Computed values

r²SCAN run on TaNbBC (Cmcm), (111) surface (remark: on (111), O next to Ta, H to B and Ta) finished: r²SCAN barrier height ΔE‡ for dissociating adsorbed H2O = 0.40 eV, ETS(H2O dissociation, r²SCAN) = -0.63 eV, r2SCAN energy of H2O fragments coadsorbed on neighboring sites = -1.95 eV
r²SCAN run on rhombohedral LaAgO2 (01-12) surface (R-3m) (remark: on (01−12), O next to La, H to La and O) finished: r²SCAN barrier height ΔE‡ for dissociating adsorbed H2O = 0.16 eV, ETS(H2O dissociation, r²SCAN) = -0.55 eV
r²SCAN run on cubic Ga3Se4 (100) surface (P-43m) (remark: on (100), O next to Ga, H to Se) finished: r²SCAN barrier height ΔE‡ for dissociating adsorbed H2O = 1.15 eV, r2SCAN H2O(g) dissociative chemisorption barrier = 0.46 eV, r2SCAN energy of H2O fragments coadsorbed on neighboring sites = 0.40 eV, ETS(H2O dissociation, r²SCAN) = 0.46 eV
r²SCAN run on tetragonal Co3RuPd2 (001) surface (P4mm) (remark: on the first side of (001), next to Pd) finished: r²SCAN barrier height ΔE‡ for dissociating adsorbed H2O = 1.00 eV, r2SCAN H2O(g) dissociative chemisorption barrier = 0.65 eV, r2SCAN energy of H2O fragments coadsorbed on neighboring sites = 0.03 eV, ETS(H2O dissociation, r²SCAN) = 0.65 eV
r²SCAN run on monoclinic Ni2Cu49Ge6 (001) surface (C2/m) (remark: on the second side of (001), next to Cu) finished: r²SCAN barrier height ΔE‡ for dissociating adsorbed H2O = 1.04 eV, r2SCAN H2O(g) dissociative chemisorption barrier = 0.56 eV, r2SCAN energy of H2O fragments coadsorbed on neighboring sites = -0.28 eV, ETS(H2O dissociation, r²SCAN) = 0.56 eV
r²SCAN run on orthorhombic LiPt8Cu15 (113) surface (Fmmm) (remark: on the LiPt4Cu7 side of (113), O next to Cu and Li, H to Pt) finished: r²SCAN barrier height ΔE‡ for dissociating adsorbed H2O = 0.61 eV, ETS(H2O dissociation, r²SCAN) = -0.02 eV
r²SCAN run on MgPt2Zn (I4/mmm), (112) surface (remark: on (112), O next to Mg, H to Pt) finished: r²SCAN barrier height ΔE‡ for dissociating adsorbed H2O = 0.70 eV, ETS(H2O dissociation, r²SCAN) = -0.08 eV
r²SCAN run on orthorhombic Co5Ni3Pt7 (100) surface (Cmmm) (remark: on the first side of (100), O next to Ni and Pt, H to Pt) finished: r²SCAN barrier height ΔE‡ for dissociating adsorbed H2O = 0.60 eV, r2SCAN H2O(g) dissociative chemisorption barrier = 0.01 eV, ETS(H2O dissociation, r²SCAN) = 0.01 eV
r²SCAN run on Ta5Au4C3 (P-3m1), (0001) surface (remark: on the second side of (0001), next to Au) finished: r²SCAN barrier height ΔE‡ for dissociating adsorbed H2O = 1.37 eV, r2SCAN H2O(g) dissociative chemisorption barrier = 1.05 eV, r2SCAN energy of H2O fragments coadsorbed on neighboring sites = 0.43 eV, ETS(H2O dissociation, r²SCAN) = 1.05 eV
r²SCAN run on rhombohedral Ta6Au2C3 (0001) surface (R-3m) (remark: on (0001), next to Au) finished: r²SCAN barrier height ΔE‡ for dissociating adsorbed H2O = 1.70 eV, r2SCAN H2O(g) dissociative chemisorption barrier = 1.45 eV, r2SCAN energy of H2O fragments coadsorbed on neighboring sites = 1.09 eV, ETS(H2O dissociation, r²SCAN) = 1.45 eV
r²SCAN run on tetragonal TaW2Pd (112) surface (P4_2/mmc) (remark: on (112), O next to Ta, H to Pd and Ta) finished: r²SCAN barrier height ΔE‡ for dissociating adsorbed H2O = 0.27 eV, ETS(H2O dissociation, r²SCAN) = -0.84 eV
r²SCAN run on monoclinic Cu2GaS3 (010) surface (Cc) (remark: on the CuGaS2 side of (010), nearest to Ga and S) finished: r²SCAN barrier height ΔE‡ for dissociating adsorbed H2O = 0.82 eV, ETS(H2O dissociation, r²SCAN) = -0.16 eV, r2SCAN energy of H2O fragments coadsorbed on neighboring sites = -0.52 eV
r²SCAN run on Ta2GaC MAX phase (0001) surface (P6_3/mmc) (remark: on the Ta side of (0001), next to Ta) finished: r²SCAN barrier height ΔE‡ for dissociating adsorbed H2O = 0.35 eV, r2SCAN energy of H2O fragments coadsorbed on neighboring sites = -2.83 eV, ETS(H2O dissociation, r²SCAN) = -0.42 eV
r²SCAN run on NbVC2 (R-3m), (10-14) surface (remark: on (10−14), O next to Nb, H to C and Nb) finished: r²SCAN barrier height ΔE‡ for dissociating adsorbed H2O = 0.61 eV, ETS(H2O dissociation, r²SCAN) = -0.06 eV
r²SCAN run on monoclinic Sc6As5S (10-1) surface (C2/m) (remark: on (10−1), O next to Sc, H to As and Sc) finished: r²SCAN barrier height ΔE‡ for dissociating adsorbed H2O = 0.90 eV, r2SCAN H2O(g) dissociative chemisorption barrier = 0.07 eV, r2SCAN energy of H2O fragments coadsorbed on neighboring sites = -0.05 eV, ETS(H2O dissociation, r²SCAN) = 0.07 eV
r²SCAN run on Ti2InN MAX phase (10-10) surface (remark: on (10−10), next to Ti) finished: r²SCAN barrier height ΔE‡ for dissociating adsorbed H2O = 0.47 eV, ETS(H2O dissociation, r²SCAN) = -0.34 eV, r2SCAN energy of H2O fragments coadsorbed on neighboring sites = -1.67 eV
r²SCAN run on Nb5Te (Cmmm), (010) surface (remark: on the Nb side of (010), next to Nb) finished: r²SCAN barrier height ΔE‡ for dissociating adsorbed H2O = 0.13 eV, r2SCAN energy of H2O fragments coadsorbed on neighboring sites = -3.03 eV, ETS(H2O dissociation, r²SCAN) = -0.56 eV